Calculated properties

At the DFT (PBEsol) level, a neutral Nb-on-vanadium antisite defect in Nb2VSi6 (space group #21) (supercell of 36 atoms) shows an average outward breathing displacement of the defect's nearest neighbours of 0.042 Å and a maximum change in position of a host atom of 0.056 Å.

At the DFT (PBEsol) level, a neutral missing O atom (next to 1 Ga and 2 Ge) in alpha-Ga4GeO8 (supercell of 26 atoms) shows an average outward breathing displacement of the defect's nearest neighbours of -0.106 Å and a maximum change in position of a host atom of 0.324 Å.

At the DFT (PBE) level, a neutral N vacancy (next to 2 Al and 4 Sc) in Sc3AlN4 (space group C2/m) (32-atom cell) shows an average outward breathing displacement of the defect's nearest neighbours of 0.080 Å and a maximum change in position of a host atom of 0.120 Å.

According to DFT (PBEsol), a neutral missing S atom in Pb6SSe3Te2 (space group #156) (supercell of 48 atoms) has an average outward breathing displacement of the defect's nearest neighbours of -0.030 Å and a maximum change in position of a host atom of 0.180 Å.

According to DFT (PBEsol), a neutral missing H atom in AlSnN2H (space group #187) (supercell of 30 atoms) has an average outward breathing displacement of the defect's nearest neighbours of 0.150 Å and a maximum change in position of a host atom of 0.150 Å.

According to r2SCAN+D3(BJ), a neutral W vacancy in NbWS2Se2 (space group P-6m2) (24-atom cell) has an average outward breathing displacement of the defect's nearest neighbours of 0.020 Å and a maximum change in position of a host atom of 0.095 Å.

At the DFT (PBE) level, a neutral Al-on-Ga antisite defect (site 1 of 3) in ordered Ga1.5Al0.5O3 (space group #8) (supercell of 30 atoms) shows an average outward breathing displacement of the defect's nearest neighbours of -0.065 Å and a maximum change in position of a host atom of 0.088 Å.

According to r2SCAN meta-GGA, a neutral missing S atom (site 2 of 2) in ordered SnS1.5Te0.5 (space group #46) (supercell of 24 atoms) has an average outward breathing displacement of the defect's nearest neighbours of 0.132 Å and a maximum change in position of a host atom of 0.533 Å.

At the DFT (PBE) level, a neutral missing S atom (site 5 of 5) in CdZn5S5Se (space group #156) (supercell of 36 atoms) shows an average outward breathing displacement of the defect's nearest neighbours of -0.277 Å and a maximum change in position of a host atom of 0.514 Å.

At the DFT (PBEsol) level, a neutral missing Ge atom (site 1 of 5) in ordered Ge0.625Si0.375 (space group #156) (supercell of 32 atoms) shows an average outward breathing displacement of the defect's nearest neighbours of -0.327 Å and a maximum change in position of a host atom of 0.492 Å.

At the rVV10 level, a neutral missing Sb atom in hexagonal Ge2Sb2Te5 (supercell of 36 atoms) shows an average outward breathing displacement of the defect's nearest neighbours of -0.037 Å and a maximum change in position of a host atom of 0.279 Å.

At the DFT (PBEsol) level, a neutral missing O atom (site 2 of 4) in LaYNb2O8 (space group #5) (supercell of 24 atoms) shows an average outward breathing displacement of the defect's nearest neighbours of 0.028 Å and a maximum change in position of a host atom of 0.183 Å.

At the DFT (PBEsol) level, a neutral As-on-Ga antisite defect (site 2 of 2) in InGaAlAs3 (space group #6) (supercell of 24 atoms) shows an average outward breathing displacement of the defect's nearest neighbours of 0.106 Å and a maximum change in position of a host atom of 0.112 Å.

At the DFT (PBE) level, a neutral missing Si atom in β-Si3N4 (supercell of 28 atoms) shows an average outward breathing displacement of the defect's nearest neighbours of 0.134 Å and a maximum change in position of a host atom of 0.201 Å.

According to DFT (PBE), a neutral missing N atom (site 2 of 2) in ordered In0.25Ga0.75N (space group #186) (supercell of 32 atoms) has an average outward breathing displacement of the defect's nearest neighbours of -0.051 Å and a maximum change in position of a host atom of 0.295 Å.

According to r2SCAN meta-GGA, a neutral missing S atom (site 3 of 3) in ordered ZnS0.75Se0.25 (space group #156) (supercell of 32 atoms) has an average outward breathing displacement of the defect's nearest neighbours of -0.227 Å and a maximum change in position of a host atom of 0.701 Å.

According to DFT (PBEsol), a neutral missing Sn atom in SnSi5C6 (space group #156) (supercell of 48 atoms) has an average outward breathing displacement of the defect's nearest neighbours of -0.062 Å and a maximum change in position of a host atom of 0.166 Å.

At the DFT (PBEsol) level, a neutral Fe-on-Co antisite defect in Heusler FeCo2Ge (space group #225) (supercell of 32 atoms) shows an average outward breathing displacement of the defect's nearest neighbours of -0.011 Å and a maximum change in position of a host atom of 0.017 Å.

At the DFT-LDA level, a neutral Te vacancy in trigonal Te (space group P3121) (27-atom cell) shows an average outward breathing displacement of the defect's nearest neighbours of -0.076 Å and a maximum change in position of a host atom of 0.338 Å.

According to DFT-LDA, a neutral missing Ge atom in Mg2GeSiN4 (space group #4) (supercell of 32 atoms) has an average outward breathing displacement of the defect's nearest neighbours of 0.164 Å and a maximum change in position of a host atom of 0.292 Å.

According to r2SCAN meta-GGA, a neutral missing P atom in SrCuP (space group #194) (supercell of 24 atoms) has an average outward breathing displacement of the defect's nearest neighbours of 0.265 Å and a maximum change in position of a host atom of 0.265 Å.

According to DFT (PBE), a neutral missing O atom (next to 2 Nb) in Ba2AlNbO6 (space group #123) (supercell of 30 atoms) has an average outward breathing displacement of the defect's nearest neighbours of 0.081 Å and a maximum change in position of a host atom of 0.082 Å.

According to r2SCAN meta-GGA, a neutral missing O atom in CsIO3 (space group #160) (supercell of 35 atoms) has an average outward breathing displacement of the defect's nearest neighbours of -0.158 Å and a maximum change in position of a host atom of 0.213 Å.

According to DFT (PBE), a neutral missing Al atom (site 2 of 4) in Ta3Al5 (space group #47) (supercell of 32 atoms) has an average outward breathing displacement of the defect's nearest neighbours of -0.045 Å and a maximum change in position of a host atom of 0.120 Å.

At the r2SCAN meta-GGA level, a neutral N-on-C antisite defect in Zr2CN (space group #123) (supercell of 32 atoms) shows an average outward breathing displacement of the defect's nearest neighbours of 0.020 Å and a maximum change in position of a host atom of 0.028 Å.

At the DFT (PBEsol) level, a neutral missing S atom (site 3 of 6) in Cd5HgS6 (space group #6) (supercell of 24 atoms) shows an average outward breathing displacement of the defect's nearest neighbours of -0.247 Å and a maximum change in position of a host atom of 0.718 Å.

At the DFT (PBE) level, a neutral Mg-on-Ge antisite defect in Mg2TiGeO6 (space group #146) (supercell of 40 atoms) shows an average outward breathing displacement of the defect's nearest neighbours of 0.134 Å and a maximum change in position of a host atom of 0.171 Å.

At the DFT (PBE) level, a neutral missing Al atom in ZnAl (space group #166) (supercell of 50 atoms) shows an average outward breathing displacement of the defect's nearest neighbours of -0.063 Å and a maximum change in position of a host atom of 0.088 Å.

According to r2SCAN meta-GGA, a neutral As-on-In antisite defect (site 2 of 2) in In2Ga3AlAs6 (space group #1) (supercell of 24 atoms) has an average outward breathing displacement of the defect's nearest neighbours of 0.008 Å and a maximum change in position of a host atom of 0.110 Å.

At the DFT (PBEsol) level, a neutral Sb vacancy (site 2 of 2) in In3AsSb2 (space group P3m1) (24-atom cell) shows an average outward breathing displacement of the defect's nearest neighbours of -0.246 Å and a maximum change in position of a host atom of 0.453 Å.

At the DFT (PBE) level, a neutral missing Si atom in CdSiH6 (space group #148) (supercell of 32 atoms) shows an average outward breathing displacement of the defect's nearest neighbours of 0.265 Å and a maximum change in position of a host atom of 0.280 Å.

According to PBE+D3(BJ), a neutral missing Se atom (site 1 of 2) in Al4TeSe2S (space group #156) (supercell of 32 atoms) has an average outward breathing displacement of the defect's nearest neighbours of -0.225 Å and a maximum change in position of a host atom of 0.232 Å.